DFT results

- palmierite-type strontium orthovanadate, Na substituting for Sr (Na_Sr) (10-fold site), on 1 of 6 sublattice sites: GGA-PBEsol substitution energy E_sub 5.2 eV
- ordered Ga₀.₈₇₅Al₀.₁₂₅P₀.₂₅As₀.₇₅ [R3m], Zn substituting for Ga (ZnGa) (site 4 of 7), on 1 of 21 sublattice sites: HSE theoretical widest gap in the density of states around E_F 1.679 eV, theoretical highest occupied to lowest unoccupied eigenvalue gap 0.000 eV
- USbSe(100) slab [P4/nmm], film thickness 6.1 Å: HSE density of states within about 0.2 eV of the Fermi energy 0.213 states/eV per atom, near-E_F spin polarization 24.90 %
- SrBi2ZrO6 [R3], Sn substituting for Bi (site 2 of 2), 1 in 8: r2SCAN+D3(BJ)-ATM net spin magnetisation per cell 1 μ_B, maximum local spin moment 0.184 μ_B
- Ti3Cu2 [I4/mmm]: PET-OMat-S (machine-learned potential) cell volume per atom 15 A^3/atom
- β-germanium(IV) nitride [P6₃/m], Ir substituting for Ge (IrGe), on 1 of 18 sublattice sites: PET-OMat-S (machine-learned potential) substitution energy E_sub 4.3 eV
- Ge2SSe [P3m1], As substituting for S (site 1 of 3), 1 in 12: N12 (remark: doubtful: it includes the strain energy of another functional's geometry) substitution energy E_sub 0.6 eV
- Ru₃Ir₂NiAl₂(110) slab [P4/mmm], film thickness 7.7 Å: HSE theoretical bandgap 0.0 eV
- Al2MoO6 [P42/mnm], (100) surface, 9.0 Å film: HSE EA 6.4 eV
- LaN₂ [I4/mmm], C substituting for N (CN), 6.25% C substitution: rMS-RPBEl density of states within about 0.4 eV of the Fermi energy 0.540 states/eV per atom
- Sn₅Te₆(110) slab [C2/m], film thickness 12.4 Å: HSE theoretical bandgap 0.0 eV
- NaCuZr₂F₁₁ [P1̄], neutral interstitial Zr (Zrᵢ), calculated in a cell of 30 atoms: GGA-PBEsol net spin magnetisation per cell 0.000 μ_B, maximum local spin moment 0.000 μ_B
- Zr2InAl [P4/mmm], (110) surface, 6.5 Å film: HSE electron work function 3.8 eV
- iron dititanate [P1̄], N substituting for O (NO) (next to 2 Fe and 2 Ti), on 1 of 20 sublattice sites: GGA-PBEsol (remark: doubtful: it relaxed to a cell whose proportions differ from the given one's by over 8%) substitution energy E_sub 2.8 eV
- SrZn₃Ga [I4mm], Ge substituting for Ga (GeGa), on 1 of 5 sublattice sites: GGA-PBEsol substitution energy E_sub -0.3 eV
- ordered Sn₀.₁₂₅Ge₀.₈₇₅ [Imm2], neutral Ge on the Sn site (GeSn), calculated in a cell of 32 atoms: GGA-PBEsol density of states within about 0.4 eV of the Fermi energy 0.082 states/eV per atom
- BaMg₁₁Zn [C2/m], neutral interstitial Mg (Mgᵢ), 52-atom host supercell, chemical potentials taken from the elemental phases: MS-B86bl (remark: doubtful: it includes the strain energy of another functional's geometry) defect formation enthalpy ΔH_f 1.3 eV
- ordered Cs₀.₅Rb₁.₅Cd₂OSe₂ [P1]: SevenNet-0 (machine-learned potential) bulk elastic modulus 20 GPa
- Y₃AgGa₁₂ [P4/mmm], neutral vacancy on the Ga sublattice (VGa) (site 1 of 5), 32-atom host supercell, chemical potentials taken from the elemental phases: r²SCAN defect formation enthalpy ΔH_f 0.7 eV
- Sc6Zn5Sn, (010) film, about 7 Å thick ({110} on the underlying cubic axes), with Mg for the outermost Sc: r²SCAN theoretical bandgap 0.0 eV
- TeOF₂ [Pca2₁], N substituting for O (NO), 12.5% N substitution: MGGAC net spin magnetisation per cell 0.995 μ_B, maximum local spin moment 0.627 μ_B
- ordered MoSe₁.₅Te₀.₅ [Pm], neutral vacancy on the Se sublattice (VSe) (site 1 of 3), 24-atom host supercell, chemical potentials taken from the elemental phases: r²SCAN (remark: doubtful: it includes the strain energy of another functional's geometry) defect formation enthalpy ΔH_f 3.1 eV
- BaCu₂O₂ [I4₁/amd], H substituting for O (HO), 25% H substitution: r²SCAN cell parameter a 5.734 angstrom, cell parameter along the c axis 10.06 angstrom, avg. dopant–NN distance (2 neighbors) 1.659 angstrom, per-atom volume change ΔV/V_0 0.305 %
- MnB₂TiO₆ [R3̄], neutral H interstitial (Hᵢ), calculated in a cell of 40 atoms: BEEF-vdW theoretical widest gap in the density of states around E_F 1.017 eV, theoretical highest occupied to lowest unoccupied eigenvalue gap 0.000 eV